HSEsol predicts that O8 Sc1 Ta2 Y1 (P2) ((001) plane strained biaxially by +1.5%) has a calculated lowest direct bandgap of 5.723 eV.